At the GGA-PBE level, Heusler Ni2FeSi (Fm-3m) shows a DOS near E_F (about ±0.2 eV) of 0.781 states/eV per atom, an average electron speed at the Fermi level of 3.505 10⁵ m/s, a DOS spin polarization near E_F of -41.34 %, a VRH shear modulus G of 27.85 GPa, an E_Hill of 79.67 GPa and a C11 of 190.9 GPa. According to GGA-PBE, VNiSi (F-43m) (with the lattice vectors of TaNiSi) has a DOS near E_F (about ±0.2 eV) of 1.378 states/eV per atom, an average electron speed at the Fermi level of 1.196 10⁵ m/s, a DOS spin polarization near E_F of 89.52 % and a largest local magnetic moment (spin contribution) of 0.824 Bohr magnetons. According to DFT-LDA, NiFe (P4mm) has a DOS near E_F (about ±0.2 eV) of 0.817 states/eV per atom, a DOS spin polarization near E_F of -3.18 % and a largest local magnetic moment (spin contribution) of 2.382 Bohr magnetons. In experiments on Fe0.5Ni0.5 (alloy, Fm-3m), the ordered moment is 2.6 μB (for Fe, neutron diffraction and magnetometry). According to GGA-PBE, Ni2Cu3 (C2/m) (+2% (001) biaxial strain) (remark: doubtful) has a DOS near E_F (about ±0.2 eV) of 0.777 states/eV per atom. At the GGA-PBE level, RhCuAl2 (P4/mmm) shows a DOS near E_F (about ±0.2 eV) of 0.308 states/eV per atom and an average electron speed at the Fermi level of 6.995 10⁵ m/s. At the GGA-PBEsol level, Sc6NiTe2 (P-62m) shows a DOS near E_F (about ±0.2 eV) of 1.276 states/eV per atom. At the GGA-PBE level, Pb2GeSn (P3m1) shows a DOS near E_F (about ±0.2 eV) of 0.599 states/eV per atom and an average electron speed at the Fermi level of 5.929 10⁵ m/s. According to RPBE, AgGaSSe (P3m1) has a DOS near E_F (about ±0.2 eV) of 0.408 states/eV per atom. According to GGA-PBE, Ta6C2N (P312) (+0.75% (0001) biaxial strain) has a DOS near E_F (about ±0.2 eV) of 0.325 states/eV per atom, a ΔE vs. the undeformed cell of 2.372 meV atom⁻¹ and an average of the two in-plane principal stresses (tension taken as positive) of 3.546 GPa. According to GGA-PBE, TiCo (Pm-3m) (remark: not the ground state) has a DOS near E_F (about ±0.2 eV) of 0.863 states/eV per atom, an average electron speed at the Fermi level of 3.479 10⁵ m/s, a DOS spin polarization near E_F of 47.19 %, a largest local magnetic moment (spin contribution) of 0.979 Bohr magnetons and a ΔE relative to P-6m2 of -380.7 meV atom⁻¹. At the GGA-PBEsol level, Hf2Ag (I4/mmm) shows a DOS near E_F (about ±0.2 eV) of 0.416 states/eV per atom and an average electron speed at the Fermi level of 4.682 10⁵ m/s. At the rev-vdW-DF2 level, SnPtTe4 (P2/m) shows a DOS near E_F (about ±0.2 eV) of 0.360 states/eV per atom.